{"formula": "Ni3O4", "sg": "Cmmm", "case": "start: r²SCAN", "xc": "spin-polarised G0W0@r2SCAN", "energy of the lowest unoccupied d state above the CBM (G0W0 from r2SCAN) [eV]": 0.00}
{"formula": "Cr3Si-type triniobium aluminide(210) slab", "xc": "r2SCAN meta-GGA", "γ_surf [J m⁻²]": 2.17}
{"formula": "InNa2Rb2SbTe8Ti4", "sg": "Cm", "xc": "r2SCAN meta-GGA", "remark": "the magnetic order is undecided", "net magnetization [μ_B/atom]": 0.23}
{"formula": "LaO5SiSm", "sg": "P2_1/c", "xc": "r2SCAN meta-GGA", "remark": "4f moments left out", "net magnetization [μ_B/atom]": 0.00}
{"formula": "BiNi2MoO4NF2", "sg": "Cm", "xc": "r2SCAN+rVV10", "formation enthalpy [eV atom⁻¹]": -1.47}
{"formula": "Co5Li3Pt8", "sg": "P4/mmm", "xc": "r2SCAN meta-GGA", "cell volume per atom [Å³ per atom]": 13.4}
{"formula": "h-BN-type zinc(II) oxide", "xc": "r2SCAN meta-GGA", "formation enthalpy [eV atom⁻¹]": -1.57, "observed": "ZnO (P63mc): formation enthalpy = -348.28 kJ/mol, or -1.8048 eV/atom (298.15 K)"}
{"formula": "Ba4CaGe", "sg": "P21/m", "xc": "r2SCAN meta-GGA", "cell volume per atom [Å³ per atom]": 52.4}
{"formula": "Ni3Si2Te2", "sg": "R-3m", "case": "spin polarisation off", "xc": "r2SCAN+rVV10", "formation enthalpy [eV atom⁻¹]": -0.19}
{"formula": "InSnV6", "sg": "Pmma", "xc": "r2SCAN meta-GGA", "mass per unit volume [g/cm³]": 7.14, "E_hull (compound itself excluded from the hull) [meV/atom]": 11, "cohesive energy Ec [eV atom⁻¹]": 4.29, "DOS at the Fermi level [per eV per atom]": 0.81}
{"formula": "O12Ru2Sr4W", "sg": "R-3", "xc": "LDA+U", "spin-spiral wavenumber q (generalised Bloch theorem) [° per nm]": 223}
{"formula": "A15 Nb3Si", "xc": "r2SCAN meta-GGA", "net magnetization [μ_B/atom]": 0.00}
{"formula": "Fe2O6W", "sg": "Aea2", "xc": "r2SCAN+U", "calculated energy gap [eV]": 2.20}
{"formula": "silver metasilicate(011) slab", "sg": "P2_12_12_1", "case": "against: water", "xc": "r2SCAN+rVV10", "remark": "about 0.8 eV less on a face of like energy", "ionization energy (IE) calculated with a semilocal XC functional [eV]": 5.41, "electron affinity (semilocal DFT) [eV]": 4.43}
{"formula": "GeMnO6Te", "sg": "P312", "xc": "r2SCAN+U+rVV10", "formation enthalpy [eV atom⁻¹]": -1.67}
{"formula": "MgW2CN2", "sg": "R-3m", "xc": "r2SCAN meta-GGA", "net magnetization [μ_B/atom]": 0.00}
{"formula": "Cd3SSe2(010) slab", "sg": "Cc", "xc": "r2SCAN+rVV10", "γ_surf [J m⁻²]": 0.52}
{"formula": "Ba2BiSbSr2Te", "sg": "Pmc2_1", "xc": "HSE06 hybrid DFT", "calculated minimum vertical gap between the valence and conduction bands [eV]": 0.41}
{"formula": "CuO3W", "sg": "P-4", "xc": "r2SCAN meta-GGA", "mass per unit volume [g/cm³]": 7.24, "E_hull (compound itself excluded from the hull) [meV/atom]": 67, "cohesive energy Ec [eV atom⁻¹]": 5.86, "DOS at the Fermi level [per eV per atom]": 0.11}
{"formula": "KYGe2", "sg": "Cmcm", "case": "no spin", "xc": "r2SCAN meta-GGA", "formation enthalpy [eV atom⁻¹]": -0.59}
{"formula": "La4PZn5", "sg": "Cmcm", "xc": "r2SCAN meta-GGA", "cell volume per atom [Å³ per atom]": 25.6}
{"formula": "GeS7V2", "sg": "P1", "xc": "r2SCAN+rVV10", "formation enthalpy [eV atom⁻¹]": -0.70}
{"formula": "Cr3NaSe5", "sg": "Cmcm", "xc": "r2SCAN meta-GGA", "shear modulus [GPa]": 32, "tensile modulus [GPa]": 83}
{"formula": "GaMn2Si", "sg": "C2/m", "xc": "r2SCAN meta-GGA", "mass per unit volume [g/cm³]": 5.96, "E_hull (compound itself excluded from the hull) [meV/atom]": 173, "cohesive energy Ec [eV atom⁻¹]": 3.62, "DOS at the Fermi level [per eV per atom]": 0.51}